HSE06, corrected for spin-orbit coupling run on chalcostibite copper antimony disulphide finished: E_form = -0.3 eV/atom; vs measured: formation enthalpy = -119 kJ/mol (298 K, EMF)